Relaxed structures from a DFT study of these cases:
- atomic F on the Cu(100) surface; 1.7 F atoms/nm²
- subsurface interstitial F under the Cu(100) surface; 1.7 F atoms/nm²
- inward diffusion of F at the Cu(100) surface; 1.7 F atoms/nm²
- outward diffusion of F at the Cu(100) surface; 1.7 F atoms/nm²
- the transition state for diffusion of F into the Cu(100) surface; 1.7 F atoms/nm²

They can include metastable forms, forms that only their symmetry keeps from distorting, and reference structures, such as a clean host or a free molecule. Many lattices were held, and may come from another functional. Learned potentials proposed many of the starting structures, and made any amorphous part.

A slab (63 Cu and 1 F atoms), relaxed in rev-vdW-DF2 with the first 18 atoms held:
64
Lattice="7.6515 0 0 0 7.6515 0 0 0 24.3" pbc="T T F"
Cu 1.275 1.275 5.5
Cu 3.826 1.275 5.5
Cu 6.376 1.275 5.5
Cu 1.275 3.826 5.5
Cu 3.826 3.826 5.5
Cu 6.376 3.826 5.5
Cu 1.275 6.376 5.5
Cu 3.826 6.376 5.5
Cu 6.376 6.376 5.5
Cu 0 0 7.303
Cu 2.55 0 7.303
Cu 5.101 0 7.303
Cu 0 2.55 7.303
Cu 2.55 2.55 7.303
Cu 5.101 2.55 7.303
Cu 0 5.101 7.303
Cu 2.55 5.101 7.303
Cu 5.101 5.101 7.303
Cu 1.276 1.277 9.106
Cu 3.825 1.277 9.107
Cu 6.375 1.277 9.111
Cu 1.275 3.827 9.11
Cu 3.826 3.827 9.11
Cu 6.375 3.825 9.109
Cu 1.275 6.377 9.109
Cu 3.826 6.376 9.11
Cu 6.375 6.378 9.108
Cu 0.001 0.002 10.915
Cu 2.549 0.001 10.914
Cu 5.1 0.002 10.916
Cu 0.001 2.552 10.916
Cu 2.55 2.554 10.914
Cu 5.099 2.553 10.916
Cu 2.55 5.104 10.916
Cu 5.105 5.103 10.918
Cu 7.645 5.103 10.918
Cu 1.277 1.28 12.719
Cu 3.823 1.28 12.719
Cu 6.375 1.279 12.721
Cu 1.276 3.828 12.72
Cu 3.824 3.828 12.72
Cu 6.375 3.814 12.729
Cu 1.275 6.382 12.72
Cu 3.824 6.382 12.72
Cu 6.375 6.394 12.729
Cu 0.017 0.02 14.54
Cu 2.549 0.024 14.541
Cu 5.083 0.02 14.54
Cu 0.017 2.544 14.54
Cu 2.549 2.541 14.541
Cu 5.082 2.544 14.54
Cu 2.549 5.109 14.517
Cu 5.11 5.108 14.512
Cu 7.641 5.108 14.512
Cu 6.374 1.282 16.272
Cu 6.375 3.83 16.274
Cu 1.266 3.863 16.264
Cu 3.834 3.864 16.264
Cu 1.266 6.357 16.265
Cu 3.835 6.357 16.264
Cu 6.376 6.383 16.274
Cu 1.203 1.285 16.38
Cu 3.892 1.285 16.378
F 2.549 1.276 17.824

A slab (63 Cu and 1 F atoms), relaxed in rev-vdW-DF2 with the first 18 atoms held:
64
Lattice="7.6515 0 0 0 7.6515 0 0 0 24.3" pbc="T T F"
Cu 1.275 1.275 5.5
Cu 3.826 1.275 5.5
Cu 6.376 1.275 5.5
Cu 1.275 3.826 5.5
Cu 3.826 3.826 5.5
Cu 6.376 3.826 5.5
Cu 1.275 6.376 5.5
Cu 3.826 6.376 5.5
Cu 6.376 6.376 5.5
Cu 0 0 7.303
Cu 2.55 0 7.303
Cu 5.101 0 7.303
Cu 0 2.55 7.303
Cu 2.55 2.55 7.303
Cu 5.101 2.55 7.303
Cu 0 5.101 7.303
Cu 2.55 5.101 7.303
Cu 5.101 5.101 7.303
Cu 1.275 1.276 9.107
Cu 3.824 1.275 9.106
Cu 6.377 1.274 9.106
Cu 1.275 3.826 9.107
Cu 3.824 3.828 9.106
Cu 6.377 3.828 9.106
Cu 1.275 6.376 9.104
Cu 3.826 6.377 9.107
Cu 6.376 6.377 9.107
Cu 5.101 0.002 10.909
Cu 2.549 2.551 10.908
Cu 5.1 2.551 10.909
Cu 7.65 2.551 10.909
Cu 0.004 5.106 10.913
Cu 2.545 5.106 10.912
Cu 5.101 5.102 10.908
Cu 0.004 7.648 10.914
Cu 2.545 7.648 10.913
Cu 1.274 1.281 12.715
Cu 3.819 1.274 12.704
Cu 6.378 1.274 12.705
Cu 1.274 3.823 12.715
Cu 3.819 3.832 12.704
Cu 6.377 3.832 12.704
Cu 1.274 6.378 12.743
Cu 3.828 6.378 12.715
Cu 6.371 6.378 12.715
Cu 2.555 0.011 14.525
Cu 5.099 0.019 14.52
Cu 7.64 0.012 14.526
Cu 2.562 2.552 14.52
Cu 5.098 2.553 14.478
Cu 7.633 2.552 14.52
Cu 2.556 5.096 14.525
Cu 5.1 5.09 14.52
Cu 7.64 5.096 14.525
Cu 3.789 1.246 16.302
Cu 6.405 1.246 16.304
Cu 1.272 1.281 16.262
Cu 1.273 3.824 16.26
Cu 3.789 3.862 16.3
Cu 6.405 3.863 16.302
Cu 1.275 6.377 16.273
Cu 3.828 6.378 16.26
Cu 6.371 6.379 16.262
F 5.096 2.554 17.525

A slab (63 Cu and 1 F atoms), relaxed in rev-vdW-DF2 with the first 18 atoms held:
64
Lattice="7.6515 0 0 0 7.6515 0 0 0 24.3" pbc="T T F"
Cu 1.275 1.275 5.5
Cu 3.826 1.275 5.5
Cu 6.376 1.275 5.5
Cu 1.275 3.826 5.5
Cu 3.826 3.826 5.5
Cu 6.376 3.826 5.5
Cu 1.275 6.376 5.5
Cu 3.826 6.376 5.5
Cu 6.376 6.376 5.5
Cu 0 0 7.303
Cu 2.55 0 7.303
Cu 5.101 0 7.303
Cu 0 2.55 7.303
Cu 2.55 2.55 7.303
Cu 5.101 2.55 7.303
Cu 0 5.101 7.303
Cu 2.55 5.101 7.303
Cu 5.101 5.101 7.303
Cu 1.276 1.275 9.104
Cu 3.826 1.274 9.107
Cu 6.377 1.274 9.106
Cu 1.276 3.826 9.104
Cu 3.826 3.827 9.107
Cu 6.376 3.826 9.107
Cu 1.276 6.376 9.109
Cu 3.824 6.376 9.106
Cu 6.378 6.376 9.106
Cu 0 0.001 10.912
Cu 2.551 0.001 10.911
Cu 0 2.549 10.909
Cu 2.552 2.549 10.908
Cu 5.103 2.549 10.909
Cu 0 5.1 10.911
Cu 2.551 5.1 10.91
Cu 5.102 5.105 10.911
Cu 5.103 7.646 10.913
Cu 1.278 1.278 12.711
Cu 3.827 1.276 12.711
Cu 6.379 1.277 12.712
Cu 1.278 3.823 12.709
Cu 3.826 3.823 12.71
Cu 6.379 3.823 12.711
Cu 1.277 6.376 12.712
Cu 3.812 6.375 12.72
Cu 6.391 6.375 12.72
Cu 0.015 0.018 14.526
Cu 2.541 0.017 14.525
Cu 2.539 2.549 14.528
Cu 5.104 2.55 14.507
Cu 0.02 2.55 14.529
Cu 0.015 5.084 14.525
Cu 2.541 5.083 14.525
Cu 5.104 5.109 14.5
Cu 5.104 7.641 14.501
Cu 6.353 1.266 16.25
Cu 3.859 3.835 16.25
Cu 6.352 3.836 16.249
Cu 3.859 1.264 16.25
Cu 1.277 6.375 16.254
Cu 3.825 6.374 16.258
Cu 6.38 6.376 16.259
Cu 1.28 1.203 16.362
Cu 1.279 3.896 16.36
F 1.284 2.551 17.801

A slab (63 Cu and 1 F atoms), relaxed in rev-vdW-DF2 with the first 18 atoms held:
64
Lattice="7.6515 0 0 0 7.6515 0 0 0 24.3" pbc="T T F"
Cu 1.275 1.275 5.5
Cu 3.826 1.275 5.5
Cu 6.376 1.275 5.5
Cu 1.275 3.826 5.5
Cu 3.826 3.826 5.5
Cu 6.376 3.826 5.5
Cu 1.275 6.376 5.5
Cu 3.826 6.376 5.5
Cu 6.376 6.376 5.5
Cu 0 0 7.303
Cu 2.55 0 7.303
Cu 5.101 0 7.303
Cu 0 2.55 7.303
Cu 2.55 2.55 7.303
Cu 5.101 2.55 7.303
Cu 0 5.101 7.303
Cu 2.55 5.101 7.303
Cu 5.101 5.101 7.303
Cu 1.286 1.286 9.114
Cu 3.825 1.272 9.112
Cu 6.365 1.286 9.114
Cu 1.272 3.826 9.112
Cu 3.825 3.826 9.1
Cu 6.38 3.826 9.112
Cu 1.286 6.366 9.114
Cu 3.825 6.38 9.112
Cu 6.365 6.366 9.114
Cu 0 0.001 10.826
Cu 2.554 0.001 10.941
Cu 5.096 0.001 10.94
Cu 0 2.555 10.941
Cu 2.572 2.573 10.918
Cu 5.078 2.574 10.917
Cu 0 5.097 10.94
Cu 2.573 5.079 10.918
Cu 5.078 5.079 10.917
Cu 1.423 1.423 12.717
Cu 6.227 1.425 12.715
Cu 1.423 6.229 12.716
Cu 6.227 6.227 12.714
Cu 3.826 1.264 12.816
Cu 1.263 3.826 12.817
Cu 3.826 3.826 12.81
Cu 6.389 3.827 12.816
Cu 3.826 6.389 12.816
F 7.648 -0.001 13.265
Cu 2.541 0.001 14.687
Cu 5.117 0.001 14.686
Cu 0 2.541 14.687
Cu 2.55 2.551 14.66
Cu 5.101 2.551 14.659
Cu 0 5.117 14.686
Cu 2.55 5.102 14.659
Cu 5.101 5.102 14.659
Cu 0.01 0.007 15.254
Cu 3.83 1.277 16.431
Cu 1.276 3.83 16.431
Cu 3.823 3.825 16.43
Cu 6.371 3.83 16.431
Cu 3.83 6.373 16.431
Cu 1.385 1.384 16.562
Cu 6.277 1.381 16.558
Cu 1.383 6.275 16.56
Cu 6.278 6.278 16.555

A slab (63 Cu and 1 F atoms), relaxed in rev-vdW-DF2 with the first 18 atoms held:
64
Lattice="7.6515 0 0 0 7.6515 0 0 0 24.3" pbc="T T F"
Cu 1.275 1.275 5.5
Cu 3.826 1.275 5.5
Cu 6.376 1.275 5.5
Cu 1.275 3.826 5.5
Cu 3.826 3.826 5.5
Cu 6.376 3.826 5.5
Cu 1.275 6.376 5.5
Cu 3.826 6.376 5.5
Cu 6.376 6.376 5.5
Cu 0 0 7.303
Cu 2.55 0 7.303
Cu 5.101 0 7.303
Cu 0 2.55 7.303
Cu 2.55 2.55 7.303
Cu 5.101 2.55 7.303
Cu 0 5.101 7.303
Cu 2.55 5.101 7.303
Cu 5.101 5.101 7.303
Cu 1.277 1.277 9.104
Cu 3.827 1.277 9.129
Cu 6.378 1.277 9.128
Cu 1.277 3.843 9.096
Cu 3.831 3.842 9.115
Cu 6.374 3.841 9.115
Cu 1.276 6.365 9.097
Cu 3.83 6.365 9.115
Cu 6.374 6.365 9.114
Cu 0.033 2.606 10.89
Cu 2.524 2.608 10.888
Cu 5.105 2.58 10.928
Cu 0.03 7.602 10.893
Cu 2.525 7.6 10.891
Cu 5.104 7.627 10.928
Cu 0.007 5.104 10.962
Cu 2.546 5.104 10.962
Cu 5.103 5.105 10.981
Cu 3.588 1.285 12.539
Cu 6.62 1.285 12.546
Cu 1.279 1.272 12.823
Cu 1.277 3.821 12.813
Cu 3.822 3.834 12.813
Cu 6.382 3.834 12.813
Cu 1.277 6.377 12.814
Cu 3.82 6.371 12.814
Cu 6.384 6.371 12.814
F 5.101 1.243 13.766
Cu 2.558 2.565 14.658
Cu 7.651 2.564 14.658
Cu 2.562 5.101 14.657
Cu 5.102 5.097 14.687
Cu 7.638 5.101 14.658
Cu 2.558 7.633 14.662
Cu 7.65 7.632 14.662
Cu 5.107 2.778 14.985
Cu 5.107 7.406 15.03
Cu 1.281 1.278 16.396
Cu 1.276 3.84 16.443
Cu 1.276 6.367 16.444
Cu 3.785 1.275 16.513
Cu 6.429 1.275 16.514
Cu 3.734 3.862 16.564
Cu 6.469 3.863 16.569
Cu 3.723 6.317 16.581
Cu 6.48 6.316 16.586

A slab (63 Cu and 1 F atoms), relaxed in rev-vdW-DF2 with the first 18 atoms held:
64
Lattice="7.6515 0 0 0 7.6515 0 0 0 24.3" pbc="T T F"
Cu 1.275 1.275 5.5
Cu 3.826 1.275 5.5
Cu 6.376 1.275 5.5
Cu 1.275 3.826 5.5
Cu 3.826 3.826 5.5
Cu 6.376 3.826 5.5
Cu 1.275 6.376 5.5
Cu 3.826 6.376 5.5
Cu 6.376 6.376 5.5
Cu 0 0 7.303
Cu 2.55 0 7.303
Cu 5.101 0 7.303
Cu 0 2.55 7.303
Cu 2.55 2.55 7.303
Cu 5.101 2.55 7.303
Cu 0 5.101 7.303
Cu 2.55 5.101 7.303
Cu 5.101 5.101 7.303
Cu 1.254 1.279 9.117
Cu 3.847 1.278 9.116
Cu 1.223 3.857 9.085
Cu 3.874 3.856 9.085
Cu 1.223 6.351 9.084
Cu 3.874 6.35 9.084
Cu 6.375 1.276 9.159
Cu 6.374 3.831 9.153
Cu 6.375 6.373 9.152
Cu 2.547 2.801 10.742
Cu 2.549 7.409 10.739
Cu 5.105 2.564 11.008
Cu 7.641 2.563 11.009
Cu 2.548 5.105 11.025
Cu 5.1 5.104 11.007
Cu 7.649 5.104 11.007
Cu 5.105 7.643 11.008
Cu 7.641 7.642 11.009
F 2.545 1.277 11.949
Cu 6.37 1.279 12.868
Cu 1.257 3.84 12.874
Cu 3.839 3.841 12.873
Cu 6.372 3.824 12.873
Cu 1.257 6.375 12.873
Cu 3.839 6.375 12.873
Cu 6.372 6.385 12.873
Cu 1.013 1.284 13.145
Cu 4.076 1.284 13.144
Cu 2.545 2.588 14.75
Cu 2.546 5.109 14.699
Cu 5.109 5.109 14.728
Cu 7.634 5.109 14.728
Cu 2.545 7.63 14.75
Cu 5.127 2.614 14.807
Cu 7.612 2.613 14.807
Cu 5.127 7.605 14.806
Cu 7.613 7.605 14.806
Cu 1.276 1.284 16.484
Cu 3.813 1.285 16.485
Cu 6.37 1.284 16.546
Cu 1.28 3.853 16.515
Cu 3.811 3.854 16.516
Cu 1.28 6.366 16.515
Cu 3.811 6.367 16.516
Cu 6.37 3.856 16.555
Cu 6.371 6.364 16.555

A slab (63 Cu and 1 F atoms), relaxed in rev-vdW-DF2 with the first 18 atoms held:
64
Lattice="7.6515 0 0 0 7.6515 0 0 0 24.3" pbc="T T F"
Cu 1.275 1.275 5.5
Cu 3.826 1.275 5.5
Cu 6.376 1.275 5.5
Cu 1.275 3.826 5.5
Cu 3.826 3.826 5.5
Cu 6.376 3.826 5.5
Cu 1.275 6.376 5.5
Cu 3.826 6.376 5.5
Cu 6.376 6.376 5.5
Cu 0 0 7.303
Cu 2.55 0 7.303
Cu 5.101 0 7.303
Cu 0 2.55 7.303
Cu 2.55 2.55 7.303
Cu 5.101 2.55 7.303
Cu 0 5.101 7.303
Cu 2.55 5.101 7.303
Cu 5.101 5.101 7.303
Cu 1.287 1.286 9.115
Cu 3.826 1.271 9.114
Cu 6.365 1.286 9.115
Cu 1.271 3.826 9.115
Cu 3.827 3.827 9.103
Cu 6.38 3.826 9.115
Cu 1.286 6.365 9.115
Cu 3.826 6.38 9.115
Cu 6.365 6.364 9.114
Cu 7.651 7.65 10.821
Cu 2.574 2.574 10.918
Cu 5.079 2.572 10.921
Cu 7.65 2.555 10.946
Cu 2.572 5.08 10.922
Cu 5.081 5.08 10.926
Cu 7.65 5.098 10.948
Cu 2.554 7.649 10.946
Cu 5.098 7.649 10.948
Cu 1.436 1.435 12.722
Cu 6.215 1.428 12.728
Cu 1.427 6.218 12.732
Cu 6.226 6.222 12.74
Cu 3.824 1.262 12.824
Cu 1.263 3.824 12.823
Cu 3.825 3.824 12.817
Cu 6.385 3.823 12.824
Cu 3.825 6.384 12.825
F 0.01 0.016 13.217
Cu 2.548 2.549 14.672
Cu 7.646 2.535 14.69
Cu 5.097 2.551 14.672
Cu 0 5.101 14.688
Cu 2.552 5.098 14.672
Cu 5.102 5.101 14.675
Cu 2.535 7.646 14.689
Cu 5.104 7.65 14.687
Cu 7.632 7.627 15.209
Cu 3.815 1.279 16.44
Cu 1.278 3.815 16.44
Cu 3.829 3.831 16.439
Cu 6.377 3.815 16.443
Cu 3.819 6.379 16.443
Cu 1.35 1.349 16.545
Cu 6.275 1.355 16.55
Cu 1.362 6.276 16.553
Cu 6.276 6.272 16.564

A slab (63 Cu and 1 F atoms), relaxed in rev-vdW-DF2 with the first 18 atoms held:
64
Lattice="7.6515 0 0 0 7.6515 0 0 0 24.3" pbc="T T F"
Cu 1.275 1.275 5.5
Cu 3.826 1.275 5.5
Cu 6.376 1.275 5.5
Cu 1.275 3.826 5.5
Cu 3.826 3.826 5.5
Cu 6.376 3.826 5.5
Cu 1.275 6.376 5.5
Cu 3.826 6.376 5.5
Cu 6.376 6.376 5.5
Cu 0 0 7.303
Cu 2.55 0 7.303
Cu 5.101 0 7.303
Cu 0 2.55 7.303
Cu 2.55 2.55 7.303
Cu 5.101 2.55 7.303
Cu 0 5.101 7.303
Cu 2.55 5.101 7.303
Cu 5.101 5.101 7.303
Cu 1.278 1.278 9.104
Cu 3.822 1.275 9.113
Cu 6.377 1.279 9.115
Cu 1.276 3.825 9.111
Cu 3.821 3.822 9.105
Cu 6.378 3.824 9.12
Cu 1.28 6.377 9.104
Cu 3.82 6.377 9.112
Cu 6.377 6.376 9.118
Cu 0.024 0.007 10.913
Cu 2.544 0.004 10.933
Cu 5.082 0.002 10.919
Cu 2.546 2.544 10.93
Cu 0.025 2.55 10.93
Cu 5.076 2.551 10.918
Cu 0.027 5.107 10.917
Cu 2.551 5.096 10.921
Cu 5.075 5.094 10.904
Cu 6.359 1.298 12.644
Cu 6.361 6.352 12.629
Cu 6.37 3.845 12.671
Cu 1.323 6.377 12.745
Cu 3.801 6.364 12.748
Cu 1.322 1.289 12.783
Cu 3.789 1.257 12.78
Cu 1.311 3.837 12.766
Cu 3.782 3.81 12.759
F 7.498 0.061 14.304
Cu 5.116 2.544 14.443
Cu 7.605 2.627 14.423
Cu 5.16 7.619 14.443
Cu 5.117 5.081 14.451
Cu 7.636 5.149 14.452
Cu 2.551 5.076 14.696
Cu 2.623 7.614 14.709
Cu 2.546 2.517 14.758
Cu 0.876 1.154 16.194
Cu 4.229 1.197 16.326
Cu 0.922 3.827 16.314
Cu 4.156 3.806 16.348
Cu 1.085 6.327 16.349
Cu 4.089 6.331 16.318
Cu 6.385 2.468 16.581
Cu 6.382 5.06 16.574
Cu 6.389 7.534 16.615
Cu 2.495 2.406 17.405

A slab (63 Cu and 1 F atoms), relaxed in rev-vdW-DF2 with the first 18 atoms held:
64
Lattice="7.6515 0 0 0 7.6515 0 0 0 24.3" pbc="T T F"
Cu 1.275 1.275 5.5
Cu 3.826 1.275 5.5
Cu 6.376 1.275 5.5
Cu 1.275 3.826 5.5
Cu 3.826 3.826 5.5
Cu 6.376 3.826 5.5
Cu 1.275 6.376 5.5
Cu 3.826 6.376 5.5
Cu 6.376 6.376 5.5
Cu 0 0 7.303
Cu 2.55 0 7.303
Cu 5.101 0 7.303
Cu 0 2.55 7.303
Cu 2.55 2.55 7.303
Cu 5.101 2.55 7.303
Cu 0 5.101 7.303
Cu 2.55 5.101 7.303
Cu 5.101 5.101 7.303
Cu 1.279 1.279 9.106
Cu 3.827 1.275 9.113
Cu 6.375 1.279 9.108
Cu 1.275 3.827 9.113
Cu 3.826 3.826 9.112
Cu 6.378 3.823 9.116
Cu 1.279 6.375 9.107
Cu 3.823 6.378 9.116
Cu 6.372 6.372 9.109
Cu 2.548 0.007 10.924
Cu 5.104 0 10.922
Cu 0.007 2.548 10.924
Cu 5.099 2.55 10.925
Cu 2.558 2.557 10.922
Cu 0 5.104 10.922
Cu 2.55 5.099 10.925
Cu 5.094 5.094 10.916
Cu 7.65 7.65 10.898
Cu 1.313 1.313 12.704
Cu 6.357 1.296 12.701
Cu 3.83 3.829 12.748
Cu 6.383 3.818 12.736
Cu 6.332 6.331 12.699
Cu 1.297 6.357 12.702
Cu 3.819 6.382 12.737
Cu 3.835 1.273 12.751
Cu 1.274 3.835 12.752
F 7.623 7.621 14.077
Cu 5.129 2.53 14.545
Cu 2.568 2.568 14.55
Cu 2.531 5.129 14.545
Cu 5.093 5.091 14.547
Cu 2.552 0.033 14.555
Cu 0.033 2.551 14.554
Cu 7.636 5.078 14.563
Cu 5.08 7.635 14.562
Cu 6.453 1.192 16.273
Cu 3.894 1.276 16.338
Cu 6.394 3.769 16.297
Cu 1.276 3.893 16.338
Cu 3.872 3.872 16.314
Cu 6.319 6.317 16.342
Cu 3.773 6.394 16.297
Cu 1.195 6.451 16.273
Cu 1.303 1.302 16.353
Cu 2.608 2.607 17.909

A slab (63 Cu and 1 F atoms), relaxed in rev-vdW-DF2 with the first 18 atoms held:
64
Lattice="7.6515 0 0 0 7.6515 0 0 0 24.3" pbc="T T F"
Cu 1.275 1.275 5.5
Cu 3.826 1.275 5.5
Cu 6.376 1.275 5.5
Cu 1.275 3.826 5.5
Cu 3.826 3.826 5.5
Cu 6.376 3.826 5.5
Cu 1.275 6.376 5.5
Cu 3.826 6.376 5.5
Cu 6.376 6.376 5.5
Cu 0 0 7.303
Cu 2.55 0 7.303
Cu 5.101 0 7.303
Cu 0 2.55 7.303
Cu 2.55 2.55 7.303
Cu 5.101 2.55 7.303
Cu 0 5.101 7.303
Cu 2.55 5.101 7.303
Cu 5.101 5.101 7.303
Cu 1.277 1.278 9.104
Cu 3.821 1.275 9.113
Cu 6.376 1.279 9.115
Cu 1.275 3.825 9.111
Cu 3.821 3.822 9.105
Cu 6.377 3.824 9.12
Cu 1.279 6.378 9.104
Cu 3.819 6.377 9.112
Cu 6.376 6.377 9.118
Cu 0.022 0.009 10.915
Cu 2.543 0.006 10.933
Cu 5.081 0.004 10.919
Cu 2.545 2.546 10.929
Cu 5.076 2.55 10.919
Cu 0.023 2.551 10.931
Cu 0.025 5.107 10.917
Cu 2.548 5.097 10.92
Cu 5.074 5.094 10.904
Cu 6.362 1.299 12.649
Cu 6.357 6.351 12.629
Cu 6.367 3.845 12.672
Cu 1.324 6.382 12.744
Cu 3.799 6.364 12.748
Cu 1.317 1.29 12.787
Cu 3.788 1.257 12.778
Cu 1.308 3.84 12.766
Cu 3.779 3.81 12.757
F 7.464 0.023 14.311
Cu 5.111 2.544 14.444
Cu 7.602 2.633 14.425
Cu 5.153 7.619 14.446
Cu 5.111 5.077 14.455
Cu 7.637 5.155 14.456
Cu 2.547 5.08 14.694
Cu 2.617 7.619 14.705
Cu 2.539 2.517 14.755
Cu 0.868 1.156 16.186
Cu 4.222 1.201 16.326
Cu 0.926 3.835 16.314
Cu 4.137 3.808 16.348
Cu 4.083 6.334 16.318
Cu 1.093 6.331 16.361
Cu 6.381 2.478 16.578
Cu 6.378 5.068 16.576
Cu 6.384 7.546 16.616
Cu 2.485 2.398 17.411
